First-principles data

Compound, Case, Functional, Remark, Shortest distance from the molecule's H to the surface's Hf [Å], Height of the precursor's Hf above the undisturbed layer's top heavy atom [Å], Net Bader charge of the adsorbed molecule [e]
amorphous HfO2 surface bearing 6.7 OH groups per nm², "(cyclopentadienyl)tris(dimethylamido)hafnium adsorbed on a full inhibitor layer of ethanethiol (bound by EtSH + OH* → C2H5S* + H2O; 3.3 per nm²), less one molecule per cell,, 1.19 nm² supercell", r2SCAN+rVV10, one patch of a glass that a learned potential made, 3.02, -0.1, -0.01